Calculated properties

PdCu4Ga4 in I4/mmm, no. 139 by r2SCAN => number of electrons in occupied 4p states per Ga atom 2.4, Ga 4p-band center vs. E_F (occupied states) -4.51 eV
MoP in Pnma by r2SCAN => number of electrons in occupied 4d states per Mo atom 5.4, Mo 4d-band center vs. E_F (occupied states) -3.24 eV, number of electrons in occupied 3p states per P atom 3.4, P 3p-band center vs. E_F (occupied states) -4.69 eV
Ag3IrBr2F6 in C2/m by r2SCAN => number of electrons in occupied 2p states per F atom 5.5, normalized first moment of the occupied F 2p projected density of states about the VBM -4.89 eV
C7H2NBr2Cl in P2_1/m, no. 11 by r2SCAN+rVV10 => number of electrons in occupied 4p states per Br atom 4.9, normalized first moment of the occupied Br 4p projected density of states about the VBM -2.12 eV, number of electrons in occupied 3p states per Cl atom 5.0, normalized first moment of the occupied Cl 3p projected density of states about the VBM -3.15 eV
Ti5CoZn4 in P4/mmm by r2SCAN => number of electrons in occupied 3d states per Ti atom 3.1, Ti 3d-band center vs. E_F (occupied states) -1.58 eV, number of electrons in occupied 3d states per Co atom 7.8, Co 3d-band center vs. E_F (occupied states) -2.48 eV, number of electrons in occupied 3d states per Zn atom 9.9, Zn 3d-band center vs. E_F (occupied states) -7.29 eV
Ba2Ni2In3 in C2/m, no. 12 by r2SCAN => number of electrons in occupied 5p states per In atom 2.6, In 5p-band center vs. E_F (occupied states) -2.45 eV
YPd4Sn6 in I-42m, no. 121 by r2SCAN => number of electrons in occupied 4d states per Y atom 1.9, Y 4d-band center vs. E_F (occupied states) -2.72 eV, number of electrons in occupied 4d states per Pd atom 9.3, Pd 4d-band center vs. E_F (occupied states) -3.90 eV, number of electrons in occupied 5s states per Sn atom 1.5, Sn 5s-band center vs. E_F (occupied states) -7.62 eV
Cs2AgP2O7 in Cc by r2SCAN => number of electrons in occupied 5p states per Cs atom 6.0, normalized first moment of the occupied Cs 5p projected density of states about the VBM -6.84 eV, number of electrons in occupied 4d states per Ag atom 9.4, normalized first moment of the occupied Ag 4d projected density of states about the VBM -3.04 eV, number of electrons in occupied 3p states per P atom 1.1, normalized first moment of the occupied P 3p projected density of states about the VBM -5.60 eV
Ca2PtZn3Ge4 in P-4m2, no. 115 by r2SCAN => number of electrons in occupied 4p states per Ge atom 3.6, Ge 4p-band center vs. E_F (occupied states) -3.30 eV
Ta6RuGa in Pm-3, no. 200 by r2SCAN => number of electrons in occupied 4p states per Ga atom 2.5, Ga 4p-band center vs. E_F (occupied states) -3.43 eV
InGa3Sn3 in R-3, no. 148 by r2SCAN => number of electrons in occupied 4p states per Ga atom 2.0, Ga 4p-band center vs. E_F (occupied states) -3.79 eV, number of electrons in occupied 5s states per Sn atom 1.6, Sn 5s-band center vs. E_F (occupied states) -6.56 eV, number of electrons in occupied 5p states per Sn atom 2.3, Sn 5p-band center vs. E_F (occupied states) -3.28 eV
TiV5C4 in C2/m by r2SCAN => number of electrons in occupied 3d states per Ti atom 2.9, number of electrons in occupied 3d states per V atom 3.8, V 3d-band center vs. E_F (occupied states) -2.50 eV, number of electrons in occupied 2p states per C atom 3.3, C 2p-band center vs. E_F (occupied states) -4.29 eV
Zn3(PO4)2 in P21/c by r2SCAN => number of electrons in occupied 3d states per Zn atom 10, normalized first moment of the occupied Zn 3d projected density of states about the VBM -4.47 eV, number of electrons in occupied 3p states per P atom 1.0, normalized first moment of the occupied P 3p projected density of states about the VBM -5.64 eV, number of electrons in occupied 2p states per O atom 5.2, normalized first moment of the occupied O 2p projected density of states about the VBM -3.45 eV
Ti3Al in Pm-3n, no. 223 by r2SCAN => number of electrons in occupied 3d states per Ti atom 2.9, Ti 3d-band center vs. E_F (occupied states) -1.24 eV, number of electrons in occupied 3p states per Al atom 2.7, Al 3p-band center vs. E_F (occupied states) -2.30 eV
BaAgZn2 in Pmmn, no. 59 by r2SCAN => number of electrons in occupied 5p states per Ba atom 6.0, Ba 5p-band center vs. E_F (occupied states) -14.16 eV, number of electrons in occupied 4d states per Ag atom 9.9, Ag 4d-band center vs. E_F (occupied states) -5.07 eV, number of electrons in occupied 3d states per Zn atom 10, Zn 3d-band center vs. E_F (occupied states) -7.46 eV
K4TlPu3Se8 in R-3m, no. 166 by r2SCAN+rVV10 => number of electrons in occupied 3p states per K atom 6.0, K 3p-band center vs. E_F (occupied states) -13.98 eV, number of electrons in occupied 6s states per Tl atom 1.6, Tl 6s-band center vs. E_F (occupied states) -4.87 eV, number of electrons in occupied 6p states per Tl atom 1.3, number of electrons in occupied 6d states per Pu atom 2.1